- H2O adsorbed on bare zinc-blende ZnS(110), intact molecule, surface coverage 0.82 nm^-2: ωB97M-V//r²SCAN+rVV10 (remark: the same calculation in r2SCAN+rVV10 missed its lab check) adsorption energy (negative if bound) -0.94 eV
- BH2OC(CH3)(CHC(CH3)(O)) adsorbed on Ni(111): r²SCAN+rVV10//rev-vdW-DF2 (remark: the same calculation in rev-vdW-DF2 missed its lab check) adsorption energy E_ads (negative = bound) -2.04 eV, formation energy with BH3(g), H2O(g), CH4(g) and H2(g) as reference species 2.21 eV
- CH3I adsorbed on the Si-terminated TaSi2(10-12) surface: r²SCAN+rVV10//rev-vdW-DF2 (remark: the same calculation in rev-vdW-DF2 missed its lab check) adsorption energy E_ads (negative = bound) -0.64 eV, formation energy E_f with respect to gaseous CH4, HI and H2 0.09 eV
- HCHO on Ru(0001) bearing a (2×2) quarter layer of O at hcp sites, intact molecule, surface coverage 0.99 nm^-2: rev-vdW-DF2 (remark: not checked against measurements) adsorption energy (negative if bound) -1.21 eV
- SiI4 on the bare (010) surface of orthorhombic NiSi (Pnma, b the shortest lattice parameter), intact molecule, surface coverage 0.89 nm^-2: r²SCAN+rVV10 (remark: not checked against measurements; partly dissociated, with a bond stretched by over 18%; the thin slab distorts; the surface is metastable, as it has a lower form; at best metastable, as a reacted form is lower in r2SCAN+rVV10) adsorption energy (negative if bound) -2.81 eV
- SiCl4 adsorbate on OH/NH-terminated β-Si3N4(0001) (6.0 OH nm⁻², 6.0 NH nm⁻²), intact molecule, surface coverage 0.67 nm^-2: CCSD(T)-corrected RPA+rSE//r²SCAN+rVV10 (remark: not checked against measurements; the surface is metastable, as it has a lower form) adsorption energy (negative if bound) -0.36 eV
- Si2Cl6 on the Si(100)-(2×1):Cl surface, one Cl on every dimer atom, intact molecule, surface coverage 0.85 nm^-2: rev-vdW-DF2//r²SCAN+rVV10 (remark: not checked against measurements) adsorption energy (negative if bound) -0.36 eV
- BCl2 on α-cristobalite SiO2(101) with 4.9 single silanols per nm², intact molecule, surface coverage 0.61 nm^-2: rev-vdW-DF2//r²SCAN+rVV10 (remark: the same calculation in r2SCAN+rVV10 missed its lab check; at best metastable, as a reacted form is lower in r2SCAN+rVV10) adsorption energy (negative if bound) -0.72 eV
- benzaldehyde adsorbed on amorphous Al2O3 with 7.2 OH per nm², intact molecule, surface coverage 0.90 nm^-2: HSE06-D3//r²SCAN+rVV10 (remark: not checked against measurements; one small patch, and a learned potential made the glass; the surface is metastable, as it has a lower form) adsorption energy (negative if bound) -1.21 eV
- SiCl3OH adsorbed on the Si-terminated Mo5Si3(110) surface: RPBE//rev-vdW-DF2 (remark: the same calculation in rev-vdW-DF2 missed its lab check) adsorption energy E_ads (negative = bound) 0.15 eV, formation energy with H2O(g), SiH4(g), HCl(g) and H2(g) as reference species -2.68 eV
- CH3C(CH2)OH adsorbed on the Si-terminated CoSi2(111) surface: RPBE//rev-vdW-DF2 (remark: the same calculation in rev-vdW-DF2 missed its lab check) adsorption energy E_ads (negative = bound) -0.09 eV, formation energy E_f with respect to gaseous CH4, H2O and H2 3.63 eV
- SiH3(NEt2) adsorbed on bare Ge(100), with buckled dimers (p(2×2)), intact molecule, surface coverage 0.78 nm^-2: r²SCAN+rVV10 (remark: this method missed its lab check) adsorption energy (negative if bound) -1.41 eV
- 1,2,4-triazole adsorbed on TiN(111), with a full layer of O in the places of the next N, and H on one O in three, intact molecule, surface coverage 1.08 nm^-2: r²SCAN+rVV10 (remark: not checked against measurements; an idealized termination) adsorption energy (negative if bound) -0.93 eV
- CH3NCH2 adsorbed on the Si-terminated Mo3Si(110) surface: r²SCAN+rVV10//rev-vdW-DF2 (remark: the same calculation in rev-vdW-DF2 missed its lab check) adsorption energy E_ads (negative = bound) -1.74 eV, formation energy E_f with respect to gaseous CH4, NH3 and H2 1.75 eV
- HfCp(NMe2)3 adsorbed on 4H-SiC(0001), with one OH on each top Si atom, intact molecule, surface coverage 1.02 nm^-2: HSE06-D3//r²SCAN+rVV10 (remark: not checked against measurements; an idealized termination) adsorption energy (negative if bound) -0.80 eV
- SiH2I2 adsorbed on Si-terminated TiSi2(111) (Strukturbericht C54): rev-vdW-DF2 (remark: this method missed its lab check; a pose with a barely broken bond is lower; some starts fell apart, so it may be short-lived) adsorption energy E_ads (negative = bound) -0.52 eV, formation energy E_f with respect to gaseous HI, SiH4 and H2 -1.86 eV
- Mo(NMe2)4 adsorbed on W(110), with half a layer of O in threefold hollows (2×1), coverage 0.88 per nm², intact: vdW-DF2 (remark: not checked against measurements) adsorption energy (negative if bound) -1.39 eV
- ZnEt2 adsorbed on bare rutile TiO2(110), coverage 0.87 per nm², intact: RPBE-D3//r²SCAN+rVV10 (remark: not checked against measurements; depends on the slab's thickness; at best metastable, as a reacted form is lower in r2SCAN+rVV10) adsorption energy (negative if bound) -0.90 eV
- AlMe2Cl adsorbed on bare TiC(100), coverage 0.82 per nm², intact: r²SCAN+rVV10 (remark: this method missed its lab check; counts from the monomer, though the vapour can be largely dimers) adsorption energy (negative if bound) -2.09 eV
- BCl3 adsorbed on bare bixbyite In2O3(111), coverage 0.56 per nm², intact: r²SCAN+rVV10 (remark: not checked against measurements; at best metastable, as a reacted form is lower in r2SCAN+rVV10) adsorption energy (negative if bound) -2.58 eV
- MoO2Cl2 adsorbed on Mo(111): optB88-vdW//rev-vdW-DF2 (remark: the same calculation in rev-vdW-DF2 missed its lab check; some starts fell apart, so it may be short-lived) adsorption energy E_ads (negative = bound) -6.05 eV, formation energy relative to Mo(s), HCl(g), H2O(g) and H2(g) -6.89 eV
- SnCl4 adsorbate on a hydroxylated monoclinic HfO2(-111) surface with terminal and bridging OH coverages of 2.3 and 2.3 per nm², respectively, intact molecule, surface coverage 0.76 nm^-2: HSE06-D3//r²SCAN+rVV10 (remark: not checked against measurements; a bond of the surface opens) adsorption energy (negative if bound) -2.28 eV
- HfCp(NMe2)3 adsorbed on diamond(100)-(2×1), with one H on each dimer atom, intact molecule, surface coverage 0.99 nm^-2: RPBE-D3//r²SCAN+rVV10 (remark: not checked against measurements) adsorption energy (negative if bound) -0.72 eV
- cyclo[C(CHCH3)CHCHCHCH]/δ-Ni2Si(100), Ni-terminated (axes b < a < c): RPBE//rev-vdW-DF2 (remark: the same calculation in rev-vdW-DF2 missed its lab check) adsorption energy E_ads (negative = bound) -1.12 eV, formation energy relative to CH4(g) and H2(g) 7.91 eV
- tetramethylethylenediamine adsorbed on bare Cu(111), intact molecule, surface coverage 0.67 nm^-2: r²SCAN+rVV10 (remark: this method missed its lab check) adsorption energy (negative if bound) -1.60 eV
- AlMe2Cl adsorbed on fluorinated wurtzite ZnO(0001), with 5.6 bridging F per nm², coverage 0.92 per nm², intact: r²SCAN+rVV10 (remark: not checked against measurements; the slab has an unscreened polarization field; counts from the monomer, though the vapour can be largely dimers; at best metastable, as a reacted form is lower in r2SCAN+rVV10; a bond of the surface opens) adsorption energy (negative if bound) -2.56 eV
- Zr(NMe2)4 adsorbed on bare Ir(111), coverage 0.98 per nm², intact: vdW-DF2 (remark: the same calculation in r2SCAN+rVV10 missed its lab check) adsorption energy (negative if bound) -2.29 eV
- AlHI2 adsorbed on the Al-terminated RuAl(100) surface: r²SCAN+rVV10//rev-vdW-DF2 (remark: the same calculation in rev-vdW-DF2 missed its lab check) adsorption energy E_ads (negative = bound) -3.01 eV, formation energy (reference species: Al(s), HI(g), H2(g)) -4.46 eV
- CH3CH(CH3)NCHCH3 adsorbed on the Al/Ni-terminated NiAl(110) surface: rev-vdW-DF2 (remark: this method missed its lab check) adsorption energy E_ads (negative = bound) -1.00 eV, formation energy E_f with respect to gaseous CH4, NH3 and H2 3.52 eV
- atomic I adsorbed on Si-terminated hexagonal MoSi2(10-11): optB88-vdW//rev-vdW-DF2 (remark: the same calculation in rev-vdW-DF2 missed its lab check; the surface itself rearranges) adsorption energy E_ads (negative = bound) -2.66 eV, formation energy relative to HI(g) and H2(g) -1.58 eV
- NH3 adsorbed on bare AlN(10-10), coverage 1.08 per nm², intact: RPA+rSE@PBEsol//r²SCAN+rVV10 (remark: not checked against measurements) adsorption energy (negative if bound) -1.83 eV
- POF3 adsorbed on Co(0001): RPBE//rev-vdW-DF2 (remark: the same calculation in rev-vdW-DF2 missed its lab check; some starts fell apart, so it may be short-lived) adsorption energy E_ads (negative = bound) 0.21 eV, formation energy with H2O(g), PH3(g), HF(g) and H2(g) as reference species -1.01 eV